1. transition state of the gas-phase reaction Ru(cyclo[CHCHCHCHN])(EtCp) + C6H5OH → Ru(OC6H5)(cyclo[CHCHCHCHN]) + EtCpH, singlet path; second reactant: a molecular model of a phenolic hydroxyl; surface modeled: an oxidised carbon mask, or a resist; EtCpH: 1-ethylcyclopentadiene: ωB97X-D3(BJ) breaking ruthenium–carbon bond distance 2.17 angstrom, Ru-C Mayer bond order (breaking bond) 1.34, breaking hydrogen–oxygen bond distance 1.24 angstrom, H-O Mayer bond order (breaking bond) 0.38, incipient Ru–O bond distance 2.10 angstrom, Mayer's bond order for the nascent ruthenium-oxygen bond 0.38
2. gaseous CoCp(CO)(SMe2)⁺, doublet, cation of: carbonyl(cyclopentadienyl)(dimethyl sulfide)cobalt: ωB97X-D3(BJ) shortest Co–C bond length (central atom to ligand) 1.827 angstrom, longest Co–C distance from the central atom to a ligand 2.137 angstrom, distance between the cobalt and sulfur atoms 2.225 angstrom, C–Co–Cp(centroid) 127 degrees, C-Co-S bond angle 101 degrees, Cg–Co–S angle (Cg = Cp ring centroid) 128 degrees
3. wurtzite ZnO [P63mc], Cr on Zn's site, charge +2, 2 unpaired electrons, no free-carrier scattering, 1e20 defects/cm³, averaged over directions: HSE06 (partly with r²SCAN force constants) + T-matrix and Boltzmann transport (remark: the same calculation in r2SCAN missed its lab check on dopants that give free carriers; the defect's scattering is probably a little low; leaves out scattering by the defect's spin or reorientation) 200 K lattice thermal conductivity 63.0 W/(m K), 400 K lattice thermal conductivity 29.6 W/(m K), 600 K lattice thermal conductivity 18.9 W/(m K)
4. the reaction cyclo[CCHCHCHCH]* → cyclo[CCCHCHCH]* + H* on Sc/Si-terminated ScSi(010) (axes c < a < b): harmonic transition-state theory on optB88-vdW//rev-vdW-DF2 (remark: the same calculation in rev-vdW-DF2 missed its lab check on barriers) log10(k_f/s⁻¹) at 200 °C 2.0, log10(k_f/s⁻¹) at 300 °C 4.0, log10(k_f/s⁻¹) at 400 °C 5.4, log10 of the reverse reaction rate per site in s⁻¹ at unit coverages and 300 °C 3.7
5. theta-aluminium oxide, Al monovacancy neighboring a N substitutional on O, charge -2, spin 1, on the Al site with 4 O at a mean 1.77 Å and the O site with 3 Al at a mean 1.83 Å, about Cs symmetry: DD-PBE0 on HSE06 geometries (remark: such values missed their lab check; not corrected for spin contamination) spin-spin contribution to the zero-field splitting D 48807 MHz, magnitude of the spin-spin contribution to the fine-structure parameter E 431 MHz
6. fluorinated monoclinic ZrO2(-111) surface at a F coverage of 18.0 nm⁻², ligand transfer F* + Al(C2H5)3 → C2H5* + AlF(C2H5)2, which hands C2H5 to a top Zr atom (originally bonded to 5 F and 3 O), 1.33 nm² cell: r²SCAN+rVV10 (remark: this method missed its lab check on barriers; a higher saddle may lie on the way; a lower path may exist; a more strongly bound state lies off this path; the starting site has a lower form; the surface is metastable, as it has a lower form) overall barrier including desorption (largest rise from any state to a later one) 1.52 eV
7. reaction SiH3CH3* → CH3* + SiH3* on Si-terminated CoSi2(111) precovered with 5.4 CH3 per nm², 1.12 nm² cell: r²SCAN+rVV10//rev-vdW-DF2 (remark: the same calculation in rev-vdW-DF2 missed its lab check on clean surfaces' barriers; the surface itself rearranges; the layer rearranges into a lower form than its reference) transition-state energy relative to the separately adsorbed products 2.86 eV
8. shorted FeCAP made of (111)-oriented Pca21 Hf0.5Zr0.5O2 and Ru(0001) electrodes, 6 cation planes thick, ordered alloy, hcp Ru strained to fit the film, abrupt single-domain model, polarization counted from cubic fluorite, with Mo in place of the metal of the electrode's first plane at its top interface, polarized away from the top interface: TASK on r²SCAN+rVV10 geometries (remark: not checked against measurements) out-of-plane electric field E_film (negative if opposed to the polarization P) 6.7 MV/cm